DFT results

We ran HSE on a monoclinic Ag2Al2TeSe3(110) slab [C2, No. 5] (top layer Ag, then Se, from the bulk band edges) and found that its electron affinity is 3.86 eV. When Cl on S's site in SrS3 [P-421m] (site 4e at 0.18 0.68 0.47) is calculated with r2SCAN with HSE06 band edges, the number of unpaired electrons per defect of charge +1 is 0.00, the number of unpaired electrons per defect of charge 0 is 1 and the number of unpaired electrons per defect of charge -1 is 0.00. We ran r2SCAN+rVV10 with HSE06 band edges on a vacant iodine site (VI) in trigonal bismuth iodide [P-31m, No. 162] (remark: further charges may be stable) and found that its (+1/−1) defect level above the top of the valence band is 1.63 eV and its (+1/−1) defect level below the bottom of the conduction band is 1.25 eV. We ran r2SCAN+rVV10 on Mn at infinite dilution in rhombohedral TlEuS2 [R-3m, No. 166] (remark: it replaces Eu) and found that its dissolution energy at saturation is 0.18 eV, its ΔV on adding the solute is -20.2 Å³ per solute atom and its magnetic moment of the solute atom is 3.2 μ_B. When a vacant nitrogen site (VN) in monoclinic ScGa7N8 [Cm, No. 8] (2a position with (x, y, z) = (0.76, 0, 0.65)) is calculated with DD-RSH-CAM (remark: further charges may be stable), the ZPL position for electron capture by a center of charge +2 is 2.68 eV, the relaxation energy for electron capture in charge state +2 is 0.81 eV, the average phonon energy for electron capture in charge state +2 is 43 meV, the lower bound on the HR factor for electron capture at charge +2 is 18.8, the classical nonradiative multiphonon (NMP) barrier for electron capture in charge state +2 is 1.06 eV and the emission peak energy for radiative electron capture in charge state +2 is 1.86 eV. We ran r2SCAN with HSE06 band edges on a carbon dopant on a nitrogen site (CN) in tetragonal BeAl2SiN4 [I-42m, No. 121] (Δμ at the growth limit of lowest defect ΔHf) and found that its midgap formation energy is 2.52 eV. We ran r2SCAN with HSE06 band edges on a phosphorus dopant on a nitrogen site (PN) in 4H-aluminum nitride (2a position with (x, y, z) = (0, 0, 0.31)) and found that its (+3/+2) defect level above the top of the valence band is 0.13 eV, its (+3/+2) defect level below the bottom of the conduction band is 5.18 eV, its (+2/+1) defect level above the top of the valence band is 0.51 eV, its (+2/+1) defect level below the bottom of the conduction band is 4.79 eV, its (+1/0) defect level above the top of the valence band is 1.18 eV and its donor ionization energy (+1/0) is 4.13 eV. When a lithium dopant on a magnesium site (LiMg) in chalcopyrite magnesium silicon phosphide [I-42d, No. 122] is calculated with r2SCAN with HSE06 band edges (remark: further charges may be stable), the number of unpaired electrons per defect of charge 0 is 1 and the number of unpaired electrons per defect of charge -1 is 0.00. When Si vacancy in ZnSiAsP [I212121] (in the growth that favours it most) is calculated with r2SCAN with HSE06 band edges (remark: further charges may be stable), the defect formation energy ΔHD,q (q = -4, EF = EV) is 8.45 eV. We ran r²SCAN on Si migration by the interstitial mechanism in TiO2 [I41/amd] (anatase, charge +4) and found that its 3D migration barrier is 1.72 eV. We ran r2SCAN with HSE06 band edges on a vacant oxygen site (VO) in tetragonal BaSr2AlO4F [I4/mcm, No. 140] and found that its PL FWHM (300 K, hole capture, initial charge 0) is 0.63 eV. When P on Ga's site in Ga3AlP4 [P-43m] is calculated with HSE, the 0–0 transition energy for hole capture starting from charge state +1 is 1.21 eV, the dFC (hole capture, initial charge state +1) is 0.28 eV, the average phonon energy ⟨ħω⟩ for hole trapping at a defect of charge +1 is 40 meV, the lower-bound Huang-Rhys factor for capture of a hole by the defect with charge +1 is 6.9, the classical barrier for nonradiative hole capture in charge state +1 is 0.79 eV and the vertical emission energy for radiative hole capture by the +1 state is 0.93 eV. When As on S's site in LiAg2PS4 [I-42m] is calculated with HSE, the (+1/0) defect level above the top of the valence band is 0.24 eV, the donor ionization energy (+1/0) is 2.53 eV, the acceptor ionization energy (0/−1) is 1.44 eV and the (0/−1) defect level below the bottom of the conduction band is 1.33 eV. When Si at infinite dilution in tetragonal CaNi4Sn2 [I4/mcm, No. 140] is calculated with r²SCAN (remark: it replaces Sn; with a chemical potential of -0.72 eV for the replaced atom), the enthalpy of dissolution of the solute from its elemental form is -1.23 eV. We ran r2SCAN+rVV10 with HSE06 band edges on a chromium dopant on an yttrium site (CrY) in rhombohedral RbYS2 [R-3m, No. 166] (remark: further charges may be stable) and found that its 0–0 transition energy for hole capture starting from charge state -1 is 2.60 eV, its dFC (hole capture, initial charge state -1) is 0.70 eV, its average phonon energy ⟨ħω⟩ for hole trapping at a defect of charge -1 is 26 meV, its lower-bound Huang-Rhys factor for capture of a hole by the defect with charge -1 is 27.4, its classical barrier for nonradiative hole capture in charge state -1 is 1.28 eV and its vertical emission energy for radiative hole capture by the -1 state is 1.90 eV. We ran HSE on the (11-2) surface of Sr2Co(BO3)2 [C2/m] (ending in O over O and Sr, from the bulk band edges) and found that its ionization energy is 5.64 eV. We ran r²SCAN on a silicon–lanthanum defect pair (SiHf–LaHf) in tetragonal hafnium orthosilicate [I41/amd, No. 141] and found that its acceptor ionization energy (0/−1) is 0.39 eV, its (−1/−2) defect level above the top of the valence band is 4.58 eV and its (−2/−3) defect level above the top of the valence band is 5.19 eV. We ran r²SCAN on a rhombohedral HfTi6Sn4(10-11) slab [R-3m, No. 166] (top layer TiSn, then Hf and, on the other side, top layer Sn, then 2 Ti) and found that its average surface energy of the two slab faces is 1.56 J/m^2 and its azimuthally averaged mean surface stress (tensile > 0) is 1.5 N/m. When Al on Si's site in Zn2GeSiN4 [P21] is calculated with HSE (remark: further charges may be stable), the acceptor ionization energy (0/−1) is 0.54 eV and the (0/−1) defect level below the bottom of the conduction band is 3.62 eV. When B on Ge's site next to Ga on Ge's site in diamond-cubic Ge [Fd-3m] is calculated with r²SCAN, the Eb for (B_Ge–Ga_Ge)′′ formed from B_Ge′ + Ga_Ge′ (positive if bound) is -0.30 eV. We ran r2SCAN+rVV10 on a random alloy of CdSn0.1Si0.9As2 [I-42d] and found that its volume is 24.1 Å^3/atom. We ran DD-RSH-CAM on a vacant fluorine site (VF) in monoclinic SrCF [C2/m, No. 12] (remark: further charges may be stable) and found that its (+1/0) defect level above the top of the valence band is 5.35 eV and its donor ionization energy (+1/0) is 1.72 eV. When monoclinic Rb2TbScTe4 [P2/m, No. 10] is calculated with r2SCAN+rVV10 (remark: 4f levels left out), the convex hull distance ΔE_hull is 8 meV per atom and the volumetric mass density is 5.21 g/cc. We ran PBE0 on a vacant oxygen site (VO) in hexagonal lanthana [P-3m1, No. 164] and found that its (+2/+1) defect level above the top of the valence band is 4.06 eV, its (+1/0) defect level above the top of the valence band is 4.52 eV and its (0/−2) defect level above the top of the valence band is 5.46 eV.